AlP, (110) film, about 8 Å thick, with N for the outermost P by hybrid DFT (HSE06) => IP 5.49 eV
rhombohedral Au₅CuSn₆ in R3̄ by DFT (r2SCAN) => E_form -0.11 eV/atom
cubic tungsten trioxide (WO₃) in Pm3̄m, neutral W vacancy, 32-atom supercell by DFT (LDA) => theoretical E_LUMO − E_HOMO 0.000 eV
MoSSe, 2D sheet by DFT (PBEsol) (remark: doubtful) => IP 5.32 eV
rhombohedral InSbSeTe₂ in R3m, As dopant on a Te site (6-fold site), 1 out of 14 by r2SCAN+D3(BJ) => lattice parameter along the a axis 4.182 angstrom, c-axis length 29.65 angstrom, average nearest-neighbor distance at the 6-coordinate dopant site 3.013 angstrom, per-atom volume change ΔV/V0 -0.849 %
trigonal SnSSe in P3m1 by r2SCAN+rVV10 => lattice parameter along the a axis 3.747 angstrom, c-axis length 12.21 angstrom
orthorhombic GeSiO₄(110) surface in C222₁, 15.2 Å thick by DFT (PBE) => specific surface energy 0.92 J m⁻²
GeBi2Se2Te2 in R-3m, (10-11) surface, 10.7 Å film by DFT (r2SCAN) => electron affinity (EA) 4.58 eV